When the (101) facet of Ag2BeI4 in I-42m, #121 (16.7 Å thick film) is calculated with PBEsol, the electron affinity χ is 3.33 eV. We ran r2SCAN+D3(BJ) on the (11-20) surface of CaAlAsO in P63mc (3.9 Å film) and found that its electron affinity χ is 2.32 eV.